gaseous Si(OMe)3(acac), name: (acetylacetonato)trimethoxysilane
functional: G0W0@ωB97X-D3(BJ)//ωB97X-D3(BJ)
ionization energy of occupied level 19, counted from the highest, degenerate levels grouped: 17.6 eV
ionization energy of occupied level 20, counted from the highest, degenerate levels grouped: 19.5 eV
ionization energy of occupied level 21, counted from the highest, degenerate levels grouped: 20.0 eV

gaseous Ni(MeCp)(allyl), name: (allyl)(methylcyclopentadienyl)nickel
functional: G0W0@ωB97X-D3(BJ)//ωB97X-D3(BJ)
remark: not checked against measurements
ionization energy of occupied level 19, counted from the highest, degenerate levels grouped: 17.8 eV
ionization energy of occupied level 20, counted from the highest, degenerate levels grouped: 18.5 eV
ionization energy of occupied level 21, counted from the highest, degenerate levels grouped: 21.3 eV
ionization energy of occupied level 22, counted from the highest, degenerate levels grouped: 22.3 eV
ionization energy of occupied level 23, counted from the highest, degenerate levels grouped: 23.7 eV
ionization energy of occupied level 24, counted from the highest, degenerate levels grouped: 25.2 eV

gaseous Ru(OH)2, name: dihydroxoruthenium
functional: G0W0@ωB97X-D3(BJ)//ωB97X-D3(BJ)
remark: not checked against measurements
ionization energy of occupied level 19, counted from the highest, degenerate levels grouped: 30.2 eV

gaseous CoCl(CO)2, name: dicarbonylchlorocobalt
functional: G0W0@ωB97X-D3(BJ)//ωB97X-D3(BJ)
remark: not checked against measurements
ionization energy of occupied level 19, counted from the highest, degenerate levels grouped: 23.2 eV
ionization energy of occupied level 20, counted from the highest, degenerate levels grouped: 36.3 eV